Calculated properties

With PBEsol on HSE06 geometries, we obtain for Lu on Hf's site next to Nb on Hf's site in monoclinic HfO2 (P21/c) (charge +1, spin 1/2, about C1 symmetry, nucleus: O with 3 Hf at 2.06 to 2.16 Å, 2.65 Å from the atom with the most spin) an isotropic hyperfine interaction with the oxygen-17 nucleus of -7.13 MHz, an electron–nuclear dipolar coupling constant T for ¹⁷O (A∥ = A_iso + 2T) of -14.3 MHz and a site spin magnetisation (Voronoi-cell integration) of 0.092 electrons. Calculations on Ca on Al's site next to Si on Al's site in α-Al2O3 (R-3c) (charge -1, spin 1/2, about C1 symmetry, nucleus: O with 3 Al at 1.80 to 1.94 Å, 2.36 Å from the atom with the most spin) with PBEsol on HSE06 geometries (remark: this charge is never the stable one) yield an isotropic hyperfine interaction with the oxygen-17 nucleus of -102 MHz, an electron–nuclear dipolar coupling constant T for ¹⁷O (A∥ = A_iso + 2T) of -10.8 MHz, a ¹⁷O nuclear quadrupole coupling e²Qq/h of 2.00 MHz and a site spin magnetisation (Voronoi-cell integration) of 0.086 electrons.